First-principles data

A 2D form of monoclinic TiHfS2Se2 (No. 6) (2 layers thick) was studied in HSE06+D3, where its ionization energy equals 5.97 eV.
A (100) slab of orthorhombic ordered CdS0.6Te0.4 (No. 44) (thickness t = 8.6 Å) was studied in HSE06 hybrid DFT, where its ionization energy equals 6.24 eV.
Within r2SCAN meta-GGA, a neutral S vacancy in a sheet of SnHf2S6 (36 atoms per supercell) (remark: doubtful) is found to have an ionization energy of 6.50 eV.
Within HSE06 hybrid DFT, a (101) slab of tetragonal AlAgSe2 (No. 84) (thickness t = 12.9 Å) is found to have an ionization energy of 6.51 eV.
Within PBEsol+D3(BJ), a (100)-oriented film of ordered Hg0.5Zn0.5Se (~11 Å slab cut parallel to {10-10} of the hexagonal parent structure, with S occupying the outermost Se sites) is found to have an ionization energy of 5.53 eV.
A (110) slab of tetragonal ordered Ga0.2Al0.8N (No. 87) (thickness t = 13.7 Å) was studied in vdW-DF3-opt2, where its ionization energy equals 5.42 eV.
Within rVV10, a 2D form of monoclinic ReMoS4 (No. 6) (1-layer) is found to have an ionization energy of 4.86 eV.
Within DFT-LDA, a (11-20) slab of rhombohedral Zn3Mg2STe4 (No. 160) (thickness t = 8.6 Å) is found to have an ionization energy of 5.52 eV.
A (010)-oriented film of ordered Mg0.2Cd0.8Se (around 9 Å thick, {110} surface in the parent cubic setting, substitutional Te on the outermost Se sites) was studied in PBEsol+D3, where its ionization energy equals 5.32 eV.
Within HSE06 hybrid DFT, a (100) slab of monoclinic NbScO4 (No. 12) (thickness t = 12.3 Å) is found to have an ionization energy of 8.56 eV.
Within TM, the (11-20) surface of InGa3N2As2 (P3m1) (3.6 Å film) is found to have an ionization energy of 5.39 eV.
Within GGA-PBEsol, a (11-20) slab of delafossite AgScO2 (thickness t = 4.8 Å) is found to have an ionization energy of 4.68 eV.